Calculated properties

Formula	Symmetry	Method	Remark	Highest zone-center phonon [cm⁻¹]
TlInSnTe4	I222	r2SCAN+rVV10	without LO-TO splitting	204